Calculations on Hf<sub>15</sub>Ca<sub>16</sub>TeO<sub>48</sub> (P1) with r2SCAN meta-GGA yield a magnetic moment of 0.0 μB per atom.

Calculations on CaCu<sub>9</sub>In<sub>2</sub> intermetallic (P4/mbm) with r2SCAN meta-GGA yield a mean atomic volume of 15 Å³ per atom.

Calculations on BaCdSiSe4 (Ama2) with G0W0 from r2SCAN yield an offset of the lowest direct bandgap above the fundamental bandgap in one-shot GW before excitonic corrections of 0.00 eV.

Calculations on the (110) surface of Pt6CuTe (Fm-3m) with r2SCAN+rVV10 (remark: perhaps lowered by a distortion) yield a surface energy σ of 1.3 J m⁻².

With r2SCAN+U, we obtain for interstitial O in Ba2Ca2LaFe5O13 (Ima2) a binding energy of a single interstitial O atom of 0.39 eV, an excess volume of the cell with one added O atom over the pristine cell of -4.0 Å³, a Δμ<sub>tot</sub> of the cell upon incorporation of a single O atom of 0.78 μB and a magnitude of the volume change on inserting one O atom of 4.0 Å³.

Calculations on BiTi8O7 (Cmmm) with r2SCAN meta-GGA yield a formation energy from the elements of -2.5 eV/atom.

With r2SCAN meta-GGA, we obtain for LiMo<sub>2</sub>Ga<sub>3</sub> intermetallic (P4<sub>1</sub>32) a D<sub>calc</sub> of 8.22 g/cm^3, a formation energy with respect to competing phases of 182 meV per atom, a cohesive energy of 3.63 eV/atom and a N(E<sub>F</sub>) of 0.51 per eV per atom.

Calculations on the (001) surface plane of Bi<sub>2</sub>LaO<sub>3</sub>N (P2<sub>1</sub>/m) with RPBE yield a RPBE adsorption energy of O of 2.07 eV.